Computed values

Neutral antisite titanium on the ruthenium sublattice (next to 4 Al, 1 Nb and 3 Ti) in Ti2NbRu6Al3 [C2/m, no. 12] (24-atom supercell, referenced to the pure elements) was studied in DFT (LDA) (remark: doubtful: it includes the strain energy of another functional's geometry), where its defect formation energy equals 0.53 eV. Within DFT-r2SCAN, beryllium at the nitrogen position (site 1 of 2) in CoSb2-type iridium dinitride (sublattice concentration 1/24) is found to have a lattice constant a of 4.873 angstrom, a unit-cell edge length b of 4.895 angstrom, a length of lattice vector c of 4.921 angstrom, an avg. dopant–NN distance of 1.484 angstrom and a change in cell volume per atom of 1.327 %. Within r²SCAN+SOC, scandium at the tantalum position (next to 5 Ta and 3 W) in Ta4W3 [R-3m, no. 166] (sublattice concentration 1/16) is found to have a substitution energy of 1.01 eV. Germanium at the sulfur position (site 2 of 3) in silver orthothiophosphate [Pmn21, no. 31] (sublattice concentration 1/16) was studied in DFT-HSE06, where its lattice constant a equals 7.499 angstrom, its unit-cell edge length b equals 7.044 angstrom, its length of lattice vector c equals 6.625 angstrom, its avg. dopant–NN distance equals 2.449 angstrom and its change in cell volume per atom equals -0.541 %.